First-principles data

## amorphous In-Zn oxide (In:Zn = 2:1), In atom (neighbours O at 2.06, 2.17, 2.17, 2.22 and 2.23 Å; H at 1.92 Å; nearest metal In at 2.97 Å; 1.92 Å from the defect) at interstitial H (charge -1; as H on metal; nearest metals In at 1.9 Å, In at 2.0 Å, In at 2.2 Å, In at 3.0 Å and Zn at 3.3 Å)
DFT-r2SCAN results
remark: such values missed their lab check, which had only other elements; a learned potential made the glass; usually not the lowest form at this charge; includes a lasting rearrangement of the glass
quadrupole coupling constant C_Q of ¹¹⁵In: -182 MHz
EFG asymmetry parameter η: 0.32

## hafnium oxide (Pca2$_{1}$), H interstitial defect next to Al substituting for Hf, charge +1, spin 1/2, about C1 symmetry, nucleus: O with 3 Hf at 2.08 to 2.20 Å and 1 O at 2.29 Å, 2.29 Å from the atom with the most spin
DFT-HSE06 results
remark: a lower, rearranged state exists; the electron may be partly the host's own
p-orbital spin population in the atom's PAW sphere: 0.279 electrons

## bare GaAs(110), C atom (in C2H6Al; bonded to 3 H and Al; C-Al 1.95 Å) of the adsorbed product of the step AlMe3 → AlMe2* + Me*, coverage 0.74 per nm²
r2SCAN ΔSCF on r2SCAN+rVV10 geometries results
remark: not checked against measurements; the product may have lower forms
C 1s XPS chemical shift vs. gas-phase Al(CH3)3 (its C bonded to 3 H and Al): -1.14 eV
initial-state shift ΔE$_{init}$(C 1s) relative to C bonded to 3 H and Al in a free AlMe3 molecule: 0.51 eV
screening contribution to the C 1s CLS relative to gas-phase trimethylaluminum (C bonded to 3 H and Al): -1.65 eV

## In-Ga-Zn oxide (amorphous, 2:3:1 metal atomic ratio), O atom (bonded to 3 Ga; 3.32 Å from the defect) at interstitial H (charge -1; as H on metal; nearest metals In at 1.7 Å, Zn at 2.7 Å, Zn at 2.9 Å, Ga at 3.3 Å and Ga at 3.8 Å)
LAK on r2SCAN geometries results
remark: such values missed their lab check; a learned potential made the glass; usually not the lowest form at this charge; includes a lasting rearrangement of the glass
NQCC C_Q for ¹⁷O: 4.69 MHz

## isolated Si atom on suspended monolayer h-BN with one B monovacancy
RPBE-D3(0) on r2SCAN+rVV10 geometries results
remark: barely checked against measurements
binding energy at the most stable site (relative to the free atom, positive if bound): 11.08 eV
relative stability vs an adatom on the pristine sheet at the deepest site (negative = more stable): -10.42 eV

## F-bearing amorphous Al$_{2}$O$_{3}$, rearranged, one impact of a neutral 15 eV Ar atom, normal incidence (polar angle 0°), impact parameter 0.1 Å to the highest atom (F), 0.07 Å to F 1.3 Å above the top and 0.98 Å to Al at the top, slab temperature 0 K, depths below the host's topmost atom, negative above
r2SCAN molecular dynamics results
remark: the total energy wasn't well conserved; one trajectory, not a mean; a learned potential made the glass
potential energy gain after 105.2 fs: 8.97 eV
potential energy gain after 147.1 fs: 7.39 eV
potential energy gain after 188.8 fs: 7.96 eV
potential energy gain after 229.9 fs: 6.96 eV
potential energy gain after 313.9 fs: 5.41 eV
potential energy gain after 355.9 fs: 5.16 eV

## AlAs (F-43m) with Si on 6.25% of the As sites (1.4×10²¹ cm⁻³), periodic array of neutral dopants, at the undoped r2SCAN lattice, no spin-orbit coupling
DFT-r2SCAN results
remark: not checked against measurements
ratio of free-hole concentration to dopant concentration: 1

## clean Ru(0001) surface, N atom (in C8H24N4Ta; bonded to 2 C and Ta, and to Ru of the surface; one of 3 alike) of the adsorbed product of the step Ta(NMe2)5 → Ta(NMe2)4* + NMe2*, adsorption density 0.99 nm⁻²
RPBE ΔSCF on r2SCAN+rVV10 geometries results
remark: not checked against measurements; the product may have lower forms
core-level N 1s binding-energy shift (relative to N bonded to 2 C and Ta in gaseous Ta(NMe2)5, a mean over 5 such atoms, after adding the adsorbate-free surface's work function): 1.09 eV

## ligand-transfer intermediate in the gas-phase reaction NbF$_{5}$ + Ga(CH$_{3}$)$_{3}$ → Nb(CH$_{3}$)F$_{4}$ + Ga(CH$_{3}$)$_{2}$F, spin multiplicity 1, containing both the breaking and the forming bonds
PBE0-D3(BJ)//ωB97X-D3(BJ) results
remark: not checked against measurements
ΔH_298 with respect to the isolated reactants: -43.7 kJ mol⁻¹

## clean (001)-oriented C54 TiSi$_{2}$ surface, surface Ti atom (bonded to H and 8 Si; level with the adsorbate-free surface's top heavy atom) beside intact adsorbed SiH3(NiPr2), adsorption density 0.64 nm⁻²
PBEsol ΔSCF on r2SCAN+rVV10 geometries results
remark: its lab check passed, but had no case like this; the thin slab distorts; the surface is metastable, as it has a lower form; a bond of the surface opens
Ti 2p3/2 BE shift from the substrate signal: 0.40 eV

## amorphous In-Ga-Zn oxide (In:Ga:Zn = 1:3:6), Zn atom (bonded to 4 O at 1.95 to 2.02 Å), defect-free, quenched sample 5
r2SCAN with semicore states results
remark: such values missed their lab check; a learned potential made the glass
⁶⁷Zn quadrupole coupling constant (C_Q): 20.3 MHz

## gaseous In2(C4H7O3)2(Me)4 (C4H7O3 has SMILES COC(=O)C(C)[O-]), from the crystal with space group P21
rev-vdW-DF2 results
total dipole moment μ$_{tot}$: 0.00 D
lowest harmonic vibrational frequency: 16 1/cm
average indium–oxygen bond length: 2.237 Å
average indium–carbon bond length: 2.162 Å